First-principles data

According to PBEsol, C substituting for N in CrN (space group I4/mmm) (1 in 16) (remark: doubtful) has an electronic density of states near the Fermi level (within about 0.4 eV) of 0.653 states/eV per atom and a spin polarisation of the electronic states near the Fermi level of -1.45 %. According to TPSS, a neutral N vacancy (next to 1 Hf and 5 Zr) in HfZr3N4 (space group P-1) (32-atom cell) has an electronic density of states near the Fermi level (within about 0.4 eV) of 0.328 states/eV per atom. According to PBEsol, a neutral W vacancy defect (v_{W}) in monoclinic tungsten diphosphide (cell size N_atoms = 36) has an electronic density of states near the Fermi level (within about 0.4 eV) of 0.293 states/eV per atom. At the SCAN level, WCu5 (space group P6322) shows an electronic density of states near the Fermi level (within about 0.4 eV) of 0.569 states/eV per atom.